Relaxed structures from a DFT study of Ru substituting for Mo at the coincidence interface of tetragonal MoSi2(110) with β-Si3N4(0001)

They can include metastable forms and reference structures, such as a clean host or a free molecule. Learned potentials proposed many of the starting structures, and made any amorphous part.

A periodic cell (Mo17N32RuSi60), relaxed in r2SCAN with the first 23 atoms held:
110
Lattice="6.7653 3.9183 0 -6.7868 3.9183 0 -1.0811 -1.0037 25.6823" pbc="T T T"
Si 0.941 5.972 0.062
Si -1.413 4.756 0.24
Mo -3.772 3.502 0.374
Si 0.759 0.897 0.512
Mo 5.305 3.437 0.501
Si 3.086 4.744 0.546
Mo 0.748 3.453 0.586
N -0.237 2.461 22.421
N 4.633 2.502 22.407
N -4.623 2.764 22.398
Si 1.504 2.248 22.485
Si 3.913 4.116 22.478
Si 1.093 5.274 22.542
N 2.167 3.876 22.606
N -2.298 1.153 23.783
N 2.047 1.276 23.806
Si -4.085 3.576 23.821
Si -1.153 2.476 23.9
N -2.33 3.887 23.904
Si -1.728 5.633 23.895
N 0.05 5.395 23.954
Si -2.576 1.001 25.525
Si 1.743 1.267 25.553
Si -2.631 4.091 2.571
Si -0.371 0.167 2.655
Mo -2.62 1.493 2.741
Mo 1.904 1.47 2.736
Si -4.871 2.798 2.655
Si -0.37 2.782 2.71
Si 4.164 2.771 2.665
Si 1.903 4.088 2.705
Mo -0.364 5.396 2.718
Si 0.798 0.82 4.925
Si 3.043 2.121 4.948
Si -1.471 4.742 4.92
Si 3.045 4.745 4.933
Si 0.764 6.036 4.933
Si -1.478 2.124 4.964
Mo -3.732 3.434 4.959
Mo 0.78 3.429 4.974
Mo 5.297 3.429 4.961
Si -0.338 0.145 7.229
Mo -2.586 1.456 7.203
Mo 1.927 1.468 7.198
Si -4.849 2.766 7.199
Si -0.323 2.779 7.225
Si 4.198 2.781 7.204
Si -2.601 4.069 7.22
Si 1.907 4.073 7.248
Mo -0.337 5.384 7.203
Si 3.06 2.108 9.45
Mo -3.712 3.428 9.41
Si 0.831 0.812 9.45
Si -1.447 2.115 9.481
Mo 0.799 3.419 9.472
Mo 5.328 3.408 9.467
Si -1.43 4.723 9.496
Si 3.046 4.73 9.484
Si 0.788 6.025 9.578
Si -0.275 0.248 11.624
Mo -2.595 1.398 11.582
Ru 1.987 1.423 11.556
Si -2.639 4.013 11.624
Si 1.948 4.017 11.829
Mo -0.368 5.422 11.761
Si 4.16 2.619 11.913
Si -0.57 2.808 12.236
Si -4.841 2.953 12.194
N 4.705 2.565 13.725
Si 1.514 2.161 13.819
N 2.157 3.87 13.801
Si 3.997 4.234 13.815
N -0.198 2.476 13.933
N -4.795 2.739 13.95
Si 0.981 5.231 13.929
N -2.394 3.88 15.103
Si -4.144 3.655 15.244
Si -1.708 5.508 15.172
N -2.331 1.061 15.314
N 1.976 1.365 15.292
Si -1.3 2.493 15.251
N 0.023 5.265 15.357
Si 1.438 2.257 16.702
N -0.324 2.442 16.709
N 4.627 2.45 16.657
N -4.646 2.829 16.709
N 2.145 3.885 16.668
Si 3.91 4.073 16.706
Si 1.085 5.306 16.742
N -2.343 0.995 18.147
N 1.922 1.392 18.143
Si -1.318 2.444 18.139
Si -4.134 3.692 18.133
N -2.371 3.877 18.107
Si -1.661 5.502 18.112
N 0.105 5.328 18.178
Si 1.444 2.256 19.589
N -0.321 2.431 19.575
N 4.656 2.448 19.562
N -4.637 2.839 19.571
N 2.156 3.88 19.612
Si 3.921 4.066 19.589
Si 1.103 5.308 19.619
N -2.336 1.013 21.012
N 1.952 1.387 21.017
Si -1.295 2.449 21.025
Si -4.117 3.683 21.002
Si -1.645 5.507 21.011
N -2.354 3.879 21.056
N 0.116 5.313 21.065

A periodic cell (Mo17N32RuSi60), relaxed in r2SCAN with the first 23 atoms held:
110
Lattice="6.7653 3.9183 0 -6.7868 3.9183 0 -1.0811 -1.0037 25.6823" pbc="T T T"
Si 0.941 5.972 0.062
Si -1.413 4.756 0.24
Mo -3.772 3.502 0.374
Si 0.759 0.897 0.512
Mo 5.305 3.437 0.501
Si 3.086 4.744 0.546
Mo 0.748 3.453 0.586
N -0.237 2.461 22.421
N 4.633 2.502 22.407
N -4.623 2.764 22.398
Si 1.504 2.248 22.485
Si 3.913 4.116 22.478
Si 1.093 5.274 22.542
N 2.167 3.876 22.606
N -2.298 1.153 23.783
N 2.047 1.276 23.806
Si -4.085 3.576 23.821
Si -1.153 2.476 23.9
N -2.33 3.887 23.904
Si -1.728 5.633 23.895
N 0.05 5.395 23.954
Si -2.576 1.001 25.525
Si 1.743 1.267 25.553
Si -0.341 0.148 2.645
Si -4.841 2.78 2.645
Si -2.602 4.075 2.559
Mo -2.587 1.478 2.726
Mo 1.936 1.454 2.72
Si -0.34 2.762 2.705
Si 4.194 2.751 2.657
Si 1.934 4.07 2.694
Mo -0.332 5.382 2.701
Si 0.853 0.786 4.904
Si -1.424 2.091 4.947
Si 3.096 2.087 4.927
Mo -3.677 3.401 4.933
Mo 5.351 3.397 4.941
Si -1.418 4.707 4.898
Si 3.1 4.71 4.917
Si 0.819 6.004 4.911
Mo 0.835 3.396 4.954
Si -0.258 0.106 7.207
Mo -2.513 1.41 7.176
Mo 2.006 1.419 7.166
Si -4.768 2.724 7.172
Si -0.246 2.726 7.203
Si 4.263 2.727 7.178
Si -2.528 4.024 7.195
Si 1.989 4.024 7.22
Mo -0.261 5.335 7.167
Si 0.924 0.745 9.444
Si 3.162 2.061 9.438
Mo 5.428 3.343 9.393
Mo -3.597 3.354 9.391
Mo 0.891 3.363 9.42
Si -1.35 4.668 9.446
Si -1.351 2.041 9.454
Si 3.155 4.659 9.493
Si 0.899 5.965 9.469
Si -0.189 0.035 11.589
Mo -2.495 1.321 11.611
Mo 2.042 1.397 11.563
Si -2.512 3.958 11.624
Ru -0.183 5.31 11.566
Si 1.981 4.05 11.853
Si -0.373 2.689 12.111
Si 4.509 2.461 12.236
Si -4.647 2.834 12.181
N 1.974 3.944 13.805
Si 1.41 2.193 13.867
N -0.327 2.49 13.888
N -4.898 2.739 13.933
Si 3.775 4.258 13.911
Si 0.764 5.309 13.866
N 4.402 2.626 13.986
N -2.509 3.912 15.128
Si -1.409 2.533 15.24
Si -4.258 3.668 15.237
N 1.851 1.374 15.327
Si -1.855 5.544 15.281
N -2.463 1.125 15.356
N -0.11 5.314 15.351
Si 1.343 2.276 16.721
N -0.416 2.476 16.699
N -4.744 2.847 16.709
N 2.052 3.905 16.673
Si 3.816 4.109 16.746
Si 0.988 5.327 16.723
N 4.528 2.483 16.752
N 1.847 1.403 18.15
Si -1.385 2.47 18.146
Si -4.207 3.705 18.127
N -2.442 3.897 18.125
N -2.409 1.023 18.175
N 0.041 5.335 18.188
Si -1.724 5.519 18.158
Si 1.401 2.266 19.595
N -0.363 2.449 19.573
N 4.618 2.462 19.602
N -4.682 2.847 19.572
N 2.119 3.886 19.621
Si 3.882 4.078 19.61
Si 1.064 5.314 19.615
N -2.355 1.024 21.023
N 1.93 1.39 21.014
Si -1.314 2.457 21.032
Si -4.138 3.686 20.996
Si -1.659 5.506 21.023
N -2.374 3.883 21.065
N 0.099 5.312 21.074

A periodic cell (Mo17N32RuSi60), relaxed in r2SCAN with the first 23 atoms held:
110
Lattice="6.7653 3.9183 0 -6.7868 3.9183 0 -1.0811 -1.0037 25.6823" pbc="T T T"
Si 0.941 5.972 0.062
Si -1.413 4.756 0.24
Mo -3.772 3.502 0.374
Si 0.759 0.897 0.512
Mo 5.305 3.437 0.501
Si 3.086 4.744 0.546
Mo 0.748 3.453 0.586
N -0.237 2.461 22.421
N 4.633 2.502 22.407
N -4.623 2.764 22.398
Si 1.504 2.248 22.485
Si 3.913 4.116 22.478
Si 1.093 5.274 22.542
N 2.167 3.876 22.606
N -2.298 1.153 23.783
N 2.047 1.276 23.806
Si -4.085 3.576 23.821
Si -1.153 2.476 23.9
N -2.33 3.887 23.904
Si -1.728 5.633 23.895
N 0.05 5.395 23.954
Si -2.576 1.001 25.525
Si 1.743 1.267 25.553
Si -2.624 4.079 2.57
Si -0.363 0.154 2.653
Mo -2.612 1.481 2.74
Mo 1.911 1.457 2.732
Si -4.864 2.785 2.654
Si -0.363 2.768 2.708
Si 4.172 2.758 2.662
Si 1.911 4.075 2.703
Mo -0.356 5.384 2.715
Si 0.812 0.796 4.918
Si 3.056 2.097 4.943
Si -1.458 4.718 4.916
Si 3.059 4.721 4.931
Si 0.777 6.013 4.931
Si -1.465 2.102 4.962
Mo -3.719 3.411 4.954
Mo 0.793 3.406 4.97
Mo 5.311 3.405 4.956
Si -0.318 0.114 7.223
Mo -2.568 1.424 7.197
Mo 1.948 1.434 7.188
Si -4.832 2.736 7.198
Si -0.3 2.749 7.22
Si 4.211 2.743 7.199
Si -2.583 4.04 7.221
Si 1.925 4.041 7.239
Mo -0.321 5.354 7.196
Si 0.841 0.77 9.435
Si 3.092 2.071 9.447
Mo -3.671 3.362 9.412
Mo 5.337 3.372 9.449
Si -1.431 2.067 9.467
Mo 0.826 3.398 9.457
Si -1.408 4.68 9.506
Si 3.077 4.688 9.485
Si 0.815 5.989 9.568
Mo 1.963 1.402 11.547
Si -0.254 0.157 11.585
Ru -2.566 1.35 11.567
Si -2.573 3.922 11.65
Mo -0.327 5.376 11.75
Si 4.171 2.54 11.921
Si 1.98 3.997 11.859
Si -0.448 2.638 12.224
Si -4.756 2.871 12.208
N 4.72 2.623 13.706
N 2.182 3.901 13.826
Si 3.986 4.295 13.784
Si 1.529 2.177 13.867
Si 0.985 5.236 13.947
N -0.194 2.483 13.963
N -4.794 2.733 13.969
N -2.401 3.913 15.095
Si -4.151 3.672 15.249
Si -1.713 5.542 15.165
N -2.338 1.099 15.293
N 1.982 1.383 15.338
Si -1.301 2.53 15.262
N 0.012 5.277 15.362
Si 1.433 2.277 16.725
N -0.33 2.468 16.723
N 4.627 2.482 16.65
N -4.65 2.845 16.716
N 2.139 3.906 16.674
Si 3.904 4.102 16.692
Si 1.079 5.326 16.746
N -2.35 1.015 18.143
Si -1.325 2.465 18.146
Si -4.141 3.708 18.137
N -2.378 3.898 18.108
Si -1.666 5.523 18.107
N 1.916 1.408 18.16
N 0.098 5.346 18.181
Si 1.438 2.268 19.599
N -0.327 2.444 19.581
N 4.652 2.462 19.561
N -4.64 2.849 19.573
N 2.15 3.891 19.616
Si 3.916 4.08 19.585
Si 1.099 5.32 19.62
N -2.339 1.019 21.013
N 1.95 1.392 21.02
Si -1.299 2.454 21.028
Si -4.119 3.688 21.003
Si -1.647 5.513 21.008
N -2.357 3.885 21.058
N 0.113 5.319 21.066

A periodic cell (Mo17N32RuSi60), relaxed in r2SCAN with the first 23 atoms held:
110
Lattice="6.7653 3.9183 0 -6.7868 3.9183 0 -1.0811 -1.0037 25.6823" pbc="T T T"
Si 0.941 5.972 0.062
Si -1.413 4.756 0.24
Mo -3.772 3.502 0.374
Si 0.759 0.897 0.512
Mo 5.305 3.437 0.501
Si 3.086 4.744 0.546
Mo 0.748 3.453 0.586
N -0.237 2.461 22.421
N 4.633 2.502 22.407
N -4.623 2.764 22.398
Si 1.504 2.248 22.485
Si 3.913 4.116 22.478
Si 1.093 5.274 22.542
N 2.167 3.876 22.606
N -2.298 1.153 23.783
N 2.047 1.276 23.806
Si -4.085 3.576 23.821
Si -1.153 2.476 23.9
N -2.33 3.887 23.904
Si -1.728 5.633 23.895
N 0.05 5.395 23.954
Si -2.576 1.001 25.525
Si 1.743 1.267 25.553
Si -0.364 0.162 2.646
Si -4.865 2.793 2.642
Si -2.624 4.087 2.561
Mo -2.612 1.49 2.725
Mo 1.911 1.465 2.722
Si -0.364 2.776 2.697
Si 4.169 2.764 2.652
Si 1.91 4.083 2.694
Mo -0.358 5.393 2.7
Si 0.81 0.81 4.904
Si -1.471 2.114 4.935
Si 3.053 2.11 4.924
Mo -3.72 3.422 4.936
Mo 5.306 3.422 4.938
Si -1.461 4.733 4.897
Si 3.059 4.737 4.906
Si 0.775 6.027 4.909
Mo 0.789 3.42 4.952
Si -0.322 0.131 7.197
Mo -2.571 1.44 7.179
Mo 1.938 1.461 7.17
Si -4.836 2.757 7.174
Si -0.313 2.761 7.178
Si 4.209 2.763 7.175
Si -2.587 4.06 7.191
Si 1.93 4.063 7.19
Mo -0.322 5.369 7.172
Ru 0.821 3.417 9.304
Si 0.836 0.779 9.408
Si 3.097 2.09 9.428
Mo -3.674 3.399 9.361
Mo 5.341 3.394 9.408
Si -1.421 2.095 9.459
Si -1.402 4.701 9.459
Si 3.063 4.709 9.459
Si 0.812 6.001 9.549
Mo 1.937 1.466 11.51
Si -0.269 0.18 11.585
Mo -2.587 1.385 11.561
Si -2.591 3.981 11.6
Mo -0.308 5.353 11.707
Si 4.181 2.581 11.949
Si 1.97 3.993 11.915
Si -0.437 2.635 12.244
Si -4.745 2.939 12.226
N 4.7 2.582 13.747
Si 3.996 4.257 13.832
Si 1.522 2.183 13.877
N 2.176 3.896 13.873
N -0.202 2.498 13.981
N -4.81 2.752 13.98
Si 0.989 5.239 13.959
N -2.407 3.896 15.127
Si -1.718 5.521 15.191
N -2.33 1.079 15.333
N 1.975 1.377 15.342
Si -1.31 2.516 15.283
Si -4.155 3.67 15.27
N 0.012 5.271 15.372
Si 1.431 2.271 16.735
N -0.331 2.462 16.737
N 4.622 2.466 16.672
N -4.655 2.836 16.729
N 2.139 3.897 16.698
Si 3.903 4.087 16.72
Si 1.077 5.314 16.758
Si -4.142 3.699 18.148
N -2.38 3.887 18.123
Si -1.668 5.511 18.123
N -2.348 1.006 18.162
N 1.916 1.398 18.167
Si -1.325 2.457 18.159
N 0.096 5.335 18.191
Si 1.439 2.263 19.604
N -0.325 2.44 19.589
N 4.65 2.455 19.572
N -4.642 2.841 19.581
N 2.151 3.885 19.627
Si 3.916 4.073 19.598
Si 1.098 5.312 19.627
N -2.339 1.018 21.018
N 1.951 1.388 21.024
Si -1.299 2.452 21.032
Si -4.118 3.685 21.006
Si -1.647 5.508 21.015
N -2.357 3.882 21.063
N 0.112 5.315 21.071

A periodic cell (Mo17N32RuSi60), relaxed in r2SCAN with the first 23 atoms held:
110
Lattice="6.7653 3.9183 0 -6.7868 3.9183 0 -1.0811 -1.0037 25.6823" pbc="T T T"
Si 0.941 5.972 0.062
Si -1.413 4.756 0.24
Mo -3.772 3.502 0.374
Si 0.759 0.897 0.512
Mo 5.305 3.437 0.501
Si 3.086 4.744 0.546
Mo 0.748 3.453 0.586
N -0.237 2.461 22.421
N 4.633 2.502 22.407
N -4.623 2.764 22.398
Si 1.504 2.248 22.485
Si 3.913 4.116 22.478
Si 1.093 5.274 22.542
N 2.167 3.876 22.606
N -2.298 1.153 23.783
N 2.047 1.276 23.806
Si -4.085 3.576 23.821
Si -1.153 2.476 23.9
N -2.33 3.887 23.904
Si -1.728 5.633 23.895
N 0.05 5.395 23.954
Si -2.576 1.001 25.525
Si 1.743 1.267 25.553
Si -0.366 0.162 2.649
Si -4.863 2.793 2.647
Si -2.625 4.086 2.565
Mo -2.613 1.488 2.733
Mo 1.91 1.466 2.728
Si -0.365 2.775 2.701
Si 4.169 2.765 2.655
Si 1.909 4.083 2.698
Mo -0.357 5.391 2.706
Si 0.809 0.811 4.909
Si -1.469 2.116 4.949
Si 3.052 2.112 4.93
Mo -3.722 3.426 4.949
Mo 5.307 3.42 4.948
Si -1.458 4.736 4.898
Si 3.056 4.737 4.918
Si 0.772 6.027 4.914
Mo 0.789 3.422 4.962
Si -0.324 0.135 7.203
Mo 1.947 1.446 7.184
Mo -2.577 1.456 7.194
Si -4.839 2.756 7.177
Si -0.306 2.767 7.204
Si 4.207 2.768 7.181
Si -2.583 4.064 7.182
Si 1.922 4.062 7.218
Mo -0.325 5.376 7.189
Ru -3.662 3.421 9.319
Si 0.818 0.799 9.417
Si 3.079 2.109 9.432
Mo 0.815 3.427 9.409
Mo 5.341 3.386 9.412
Si -1.426 2.092 9.459
Si -1.397 4.716 9.479
Si 3.063 4.705 9.454
Si 0.814 6.014 9.573
Mo -2.607 1.407 11.55
Mo 1.963 1.384 11.516
Si -0.276 0.153 11.596
Si -2.62 3.961 11.587
Mo -0.347 5.389 11.74
Si 4.166 2.57 11.921
Si 1.957 3.971 11.86
Si -0.425 2.61 12.194
Si -4.752 2.89 12.264
N 4.7 2.562 13.728
N 2.166 3.875 13.831
Si 3.995 4.237 13.811
Si 1.517 2.159 13.855
N -0.208 2.485 13.945
N -4.807 2.718 14.007
Si 0.976 5.216 13.958
N -2.412 3.883 15.118
Si -1.723 5.507 15.184
N -2.331 1.062 15.313
N 1.968 1.366 15.331
Si -1.312 2.503 15.26
Si -4.158 3.657 15.275
N 0.005 5.252 15.375
Si 1.427 2.263 16.724
N -0.335 2.451 16.719
N 4.618 2.456 16.664
N -4.659 2.829 16.735
N 2.136 3.89 16.682
Si 3.902 4.079 16.708
Si 1.074 5.307 16.757
Si -1.327 2.45 18.147
Si -4.144 3.696 18.148
N -2.381 3.882 18.118
Si -1.67 5.506 18.119
N -2.35 1 18.151
N 1.913 1.396 18.16
N 0.094 5.329 18.19
Si 1.437 2.261 19.599
N -0.327 2.436 19.581
N 4.649 2.452 19.567
N -4.644 2.84 19.582
N 2.15 3.883 19.62
Si 3.915 4.07 19.592
Si 1.097 5.311 19.626
N -2.339 1.016 21.014
N 1.95 1.388 21.021
Si -1.299 2.451 21.028
Si -4.119 3.685 21.006
Si -1.648 5.508 21.013
N -2.357 3.881 21.061
N 0.111 5.314 21.07

A periodic cell (Mo17N32RuSi60), relaxed in r2SCAN with the first 23 atoms held:
110
Lattice="6.7653 3.9183 0 -6.7868 3.9183 0 -1.0811 -1.0037 25.6823" pbc="T T T"
Si 0.941 5.972 0.062
Si -1.413 4.756 0.24
Mo -3.772 3.502 0.374
Si 0.759 0.897 0.512
Mo 5.305 3.437 0.501
Si 3.086 4.744 0.546
Mo 0.748 3.453 0.586
N -0.237 2.461 22.421
N 4.633 2.502 22.407
N -4.623 2.764 22.398
Si 1.504 2.248 22.485
Si 3.913 4.116 22.478
Si 1.093 5.274 22.542
N 2.167 3.876 22.606
N -2.298 1.153 23.783
N 2.047 1.276 23.806
Si -4.085 3.576 23.821
Si -1.153 2.476 23.9
N -2.33 3.887 23.904
Si -1.728 5.633 23.895
N 0.05 5.395 23.954
Si -2.576 1.001 25.525
Si 1.743 1.267 25.553
Si -0.356 0.159 2.639
Si -4.857 2.79 2.632
Si 4.178 2.762 2.646
Si -2.615 4.084 2.553
Mo -2.603 1.489 2.718
Mo 1.922 1.463 2.71
Si -0.357 2.771 2.692
Si 1.92 4.081 2.688
Mo -0.346 5.389 2.689
Si 0.827 0.808 4.882
Si -1.452 2.11 4.931
Si 3.067 2.106 4.905
Mo -3.706 3.422 4.92
Mo 0.806 3.413 4.938
Mo 5.323 3.414 4.926
Si -1.445 4.726 4.878
Si 3.073 4.73 4.899
Si 0.791 6.022 4.893
Si -4.809 2.749 7.144
Si 4.219 2.751 7.145
Si -0.296 0.136 7.162
Mo -2.549 1.432 7.158
Mo 1.968 1.443 7.151
Si -0.289 2.758 7.177
Si -2.563 4.051 7.171
Si 1.948 4.054 7.189
Mo -0.307 5.377 7.153
Mo -3.66 3.405 9.339
Mo 0.848 3.382 9.35
Ru 5.392 3.409 9.297
Si 0.87 0.781 9.407
Si -1.418 2.086 9.442
Si 3.125 2.107 9.423
Si -1.396 4.693 9.422
Si 0.861 5.992 9.439
Si 3.083 4.707 9.461
Si -0.395 0.127 11.55
Mo 1.969 1.423 11.522
Mo -2.588 1.347 11.578
Si -2.556 3.959 11.561
Mo -0.229 5.373 11.562
Si 1.959 3.91 11.883
Si 4.309 2.401 12.244
Si -0.414 2.686 12.166
Si -5.027 3.035 12.265
N 2.041 3.904 13.848
Si 1.454 2.158 13.866
N -0.281 2.473 13.927
Si 3.838 4.249 13.925
Si 0.844 5.25 13.905
N 4.436 2.609 13.992
N -4.805 2.702 13.96
N -2.454 3.904 15.149
N 1.89 1.348 15.335
Si -1.361 2.521 15.269
Si -4.195 3.658 15.269
Si -1.8 5.537 15.286
N -2.415 1.115 15.371
N -0.054 5.308 15.376
Si 1.384 2.262 16.73
N -0.374 2.464 16.722
N -4.693 2.83 16.729
N 2.092 3.891 16.691
Si 1.031 5.315 16.749
N 4.571 2.474 16.755
Si 3.855 4.095 16.755
Si -4.172 3.697 18.146
N -2.408 3.889 18.137
N -2.38 1.016 18.183
N 1.88 1.393 18.162
Si -1.355 2.461 18.159
N 0.071 5.329 18.201
Si -1.693 5.511 18.165
Si 1.422 2.261 19.602
N -0.341 2.442 19.584
N 4.636 2.458 19.603
N -4.66 2.84 19.583
N 2.138 3.881 19.629
Si 3.901 4.073 19.614
Si 1.085 5.309 19.628
N -2.346 1.022 21.026
N 1.942 1.387 21.021
Si -1.305 2.454 21.034
Si -4.126 3.685 21.004
Si -1.651 5.504 21.028
N -2.364 3.881 21.069
N 0.107 5.31 21.077

A slab (Mo17N32RuSi60), relaxed in r2SCAN with the first 23 atoms held:
110
Lattice="6.7653 3.9183 0 -6.7868 3.9183 0 0 0 36.77" pbc="T T F"
N -0.237 2.461 15.292
N -4.623 2.764 15.269
Si 3.913 4.116 15.349
N -2.154 6.42 15.278
Si 1.504 2.248 15.356
Si 1.093 5.274 15.412
N 2.167 3.876 15.477
N 2.047 1.276 16.677
Si -4.085 3.576 16.692
N 4.467 5.071 16.654
Si -1.153 2.476 16.771
N -2.33 3.887 16.775
N 0.05 5.395 16.824
Si -1.728 5.633 16.766
Si 1.743 1.267 18.424
Si 4.189 4.919 18.395
Si -0.14 4.968 18.615
Si -2.494 3.752 18.793
Mo 1.912 6.416 18.927
Mo -0.333 2.449 19.139
Si 2.005 3.74 19.099
Si 6.443 3.812 19.066
Mo -2.563 6.351 19.054
N 2.169 3.866 6.499
N -0.301 2.465 6.699
N -4.591 2.794 6.699
N -2.161 6.348 6.703
Si 1.282 2.416 6.936
Si 3.869 3.822 6.936
Si 1.355 5.358 6.942
Si -1.312 2.447 8.046
Si -4.104 3.682 8.044
Si -1.639 5.479 8.048
N 1.975 1.415 8.137
N -2.352 3.869 8.074
N 4.382 4.924 8.137
N 0.143 5.258 8.146
N 2.169 3.867 9.543
Si 1.424 2.241 9.604
N -0.336 2.397 9.563
N -4.632 2.861 9.564
Si 3.951 4.034 9.604
Si 1.13 5.324 9.615
N -2.082 6.352 9.566
N 1.94 1.386 11.025
Si -1.308 2.441 11.002
Si -4.111 3.687 10.998
N -2.352 3.87 11.017
N 4.432 4.909 11.022
N 0.135 5.307 11.041
Si -1.632 5.486 11.004
N -0.31 2.425 12.444
N -4.625 2.833 12.44
N -2.109 6.363 12.444
Si 1.453 2.251 12.467
N 2.172 3.87 12.488
Si 3.937 4.058 12.466
Si 1.123 5.301 12.49
N 1.958 1.383 13.893
Si -1.289 2.448 13.892
Si -4.109 3.679 13.871
N -2.347 3.876 13.938
N 4.435 4.931 13.885
N 0.124 5.307 13.933
Si -1.637 5.502 13.889
Si -3.726 3.094 21.123
Si 5.298 3.09 21.206
Si -3.717 5.695 21.209
Si 0.799 5.722 21.201
Mo 0.809 0.474 21.289
Si -1.466 1.789 21.254
Si 0.806 3.096 21.255
Mo -1.46 4.4 21.273
Mo 3.049 4.417 21.295
Si 1.935 1.135 23.493
Mo -0.325 2.442 23.526
Mo 4.19 2.445 23.518
Si -2.576 3.756 23.457
Si 1.942 3.76 23.474
Si 6.46 3.754 23.465
Si -0.342 5.049 23.479
Si 4.179 5.056 23.51
Mo 1.927 6.365 23.512
Si 3.08 1.798 25.748
Si -3.716 3.095 25.748
Si 5.314 3.09 25.747
Mo 0.813 0.486 25.76
Si -1.444 1.797 25.763
Si 0.802 3.098 25.761
Mo -1.459 4.41 25.763
Mo 3.064 4.398 25.768
Si 0.805 5.713 25.75
Si 1.94 1.137 27.994
Mo 4.196 2.444 28.039
Mo -0.326 2.453 27.997
Si 6.452 3.752 27.995
Si -0.341 5.043 28.05
Mo 1.931 6.355 27.993
Si -2.566 3.754 28.051
Si 1.946 3.765 28.055
Si 4.171 5.053 28.052
Ru 0.814 0.485 30.001
Mo -1.448 4.388 30.208
Mo 3.052 4.42 30.209
Si -1.373 1.778 30.295
Si 3.086 1.803 30.317
Si 0.777 3.025 30.296
Si -3.788 3.111 30.293
Si 5.304 3.086 30.318
Si 0.827 5.782 30.291

A slab (Mo17N32RuSi60), relaxed in r2SCAN with the first 23 atoms held:
110
Lattice="6.7653 3.9183 0 -6.7868 3.9183 0 0 0 36.77" pbc="T T F"
N -0.237 2.461 15.292
N -4.623 2.764 15.269
Si 3.913 4.116 15.349
N -2.154 6.42 15.278
Si 1.504 2.248 15.356
Si 1.093 5.274 15.412
N 2.167 3.876 15.477
N 2.047 1.276 16.677
Si -4.085 3.576 16.692
N 4.467 5.071 16.654
Si -1.153 2.476 16.771
N -2.33 3.887 16.775
N 0.05 5.395 16.824
Si -1.728 5.633 16.766
Si 1.743 1.267 18.424
Si 4.189 4.919 18.395
Si -0.14 4.968 18.615
Si -2.494 3.752 18.793
Mo 1.912 6.416 18.927
Mo -0.333 2.449 19.139
Si 2.005 3.74 19.099
Si 6.443 3.812 19.066
Mo -2.563 6.351 19.054
Ru -1.37 4.379 6.048
N 2.025 3.811 6.494
N -0.437 2.478 6.619
Si 0.839 5.291 6.744
N -2.229 6.332 6.697
N 1.904 6.588 6.679
Si 1.192 2.364 6.858
Si 3.691 3.786 6.924
Si -4.287 3.581 7.941
N -2.388 3.849 7.872
N 1.832 1.348 8.08
Si -1.388 2.35 8.053
N 4.313 4.857 8.123
Si -1.633 5.522 8.131
N 0.07 5.295 8.33
N -0.393 2.351 9.524
N -4.602 2.841 9.543
N 2.124 3.83 9.549
Si 1.379 2.211 9.573
Si 3.88 4.013 9.625
Si 1.13 5.32 9.644
N -2.16 6.34 9.601
N 1.904 1.368 10.996
Si -1.335 2.422 10.998
Si -4.116 3.686 10.978
N -2.353 3.869 10.964
N 4.399 4.9 11.018
Si -1.627 5.484 11.026
N 0.137 5.32 11.077
N -0.324 2.415 12.424
N -4.613 2.832 12.429
Si 1.442 2.243 12.456
N 2.162 3.863 12.486
Si 3.923 4.049 12.476
Si 1.124 5.305 12.509
N -2.12 6.357 12.451
N 1.951 1.379 13.88
Si -1.289 2.445 13.894
Si -4.111 3.677 13.872
N -2.346 3.875 13.92
N 4.433 4.93 13.88
N 0.123 5.309 13.938
Si -1.637 5.501 13.9
Si -3.728 3.095 21.122
Si 3.069 1.779 21.21
Si 5.295 3.091 21.207
Si 0.798 5.725 21.199
Mo 0.807 0.475 21.292
Si -1.467 1.789 21.251
Si 0.804 3.096 21.254
Mo -1.462 4.404 21.27
Mo 3.048 4.415 21.295
Si -2.578 3.758 23.449
Si 1.932 1.135 23.497
Mo -0.33 2.447 23.524
Mo 4.189 2.446 23.532
Si 1.941 3.762 23.469
Si 6.459 3.756 23.469
Si -0.345 5.05 23.472
Si 4.177 5.056 23.505
Mo 1.927 6.363 23.509
Si -1.44 1.791 25.746
Si -3.724 3.104 25.73
Si 0.803 3.09 25.744
Si 0.799 5.724 25.733
Mo 0.811 0.488 25.759
Si 3.072 1.796 25.773
Si 5.318 3.096 25.773
Mo -1.455 4.401 25.771
Mo 3.056 4.41 25.776
Mo -0.313 2.429 28.004
Si -2.566 3.759 28.019
Si 1.946 3.767 28.025
Si -0.345 5.044 28.018
Si 4.167 5.052 28.021
Mo 1.914 6.381 28
Si 1.909 1.122 28.062
Mo 4.195 2.446 28.052
Si 6.48 3.77 28.068
Si -1.466 1.823 30.214
Si -3.7 3.07 30.212
Si 0.785 3.125 30.219
Mo -1.429 4.353 30.184
Mo 3.03 4.459 30.186
Si 0.815 5.686 30.213
Si 3.133 1.833 30.328
Si 5.255 3.058 30.33
